Hg$_{3}$Ag (space group #65) by HISS => theoretical bandgap energy 0.00 eV